[HSE06 (partly with r²SCAN force constants) + T-matrix and Boltzmann transport] 4H-silicon carbide, palladium dopant on a silicon site, 4H polytype, Si(h) site, q = +2, no phonon-carrier scattering, defect concentration 1×10²⁰ cm⁻³ (remark: the same calculation in r2SCAN missed its lab check on dopants that give free carriers; the defect's scattering is probably a little low; from a small supercell, whose images affect the defect strongly): mean phonon relaxation rate due to defect scattering at 2 THz = 1.1 ns⁻¹, mean phonon relaxation rate due to defect scattering at 3 THz = 14 ns⁻¹, mean phonon relaxation rate due to defect scattering at 4 THz = 450 ns⁻¹, mean phonon relaxation rate due to defect scattering at 6 THz = 78 ns⁻¹, mean phonon relaxation rate due to defect scattering at 8 THz = 72 ns⁻¹, mean phonon relaxation rate due to defect scattering at 12 THz = 100 ns⁻¹
[HSE06 (partly with r²SCAN force constants) + T-matrix and Boltzmann transport] β-Si3N4 (space group P63/m), K on Si's site, charge -3, K relaxed off the site, like an interstitial beside a vacancy, no free-carrier scattering, 1e20 defects/cm³ (remark: the same calculation in r2SCAN missed its lab check on dopants that give free carriers; the defect's scattering is probably a little low; this method makes the pure crystal's conductivity far too high; rough, as a distortion around the defect is nearly unstable): mean phonon relaxation rate due to defect scattering at 2 THz = 1.5 ns⁻¹, mean phonon relaxation rate due to defect scattering at 3 THz = 120 ns⁻¹, mean phonon relaxation rate due to defect scattering at 4 THz = 27 ns⁻¹, mean phonon relaxation rate due to defect scattering at 6 THz = 170 ns⁻¹, mean phonon relaxation rate due to defect scattering at 8 THz = 240 ns⁻¹, mean phonon relaxation rate due to defect scattering at 12 THz = 210 ns⁻¹
[PBEsol (partly with r²SCAN force constants) + T-matrix and Boltzmann transport] c-indium oxide, nickel at an interstitial site, defect conc. 1E20/cm3, q = +2, 2 unpaired e⁻, excl. free-carrier scattering (remark: the same calculation in r2SCAN missed its lab check on dopants that give free carriers; the defect's scattering is probably a little low; leaves out scattering by the defect's spin or reorientation): mean phonon relaxation rate due to defect scattering at 0.5 THz = 0.056 ns⁻¹, mean phonon relaxation rate due to defect scattering at 1 THz = 1.0 ns⁻¹, mean phonon relaxation rate due to defect scattering at 1.5 THz = 6.6 ns⁻¹, mean phonon relaxation rate due to defect scattering at 2 THz = 32 ns⁻¹, mean phonon relaxation rate due to defect scattering at 3 THz = 110 ns⁻¹, mean phonon relaxation rate due to defect scattering at 4 THz = 100 ns⁻¹
[PBEsol (partly with r²SCAN force constants) + T-matrix and Boltzmann transport] rhombohedral indium gallium zinc oxide (space group R3m), phosphorus dopant on a zinc site, modeled as ordered, q = +3 defects at 1E20/cm³, no phonon scattering by electrons or holes (remark: the same calculation in r2SCAN missed its lab check on dopants that give free carriers; the defect's scattering is probably a little low; the real, disordered material conducts heat much less well): mean phonon relaxation rate due to defect scattering at 0.5 THz = 0.084 ns⁻¹, mean phonon relaxation rate due to defect scattering at 1 THz = 1.7 ns⁻¹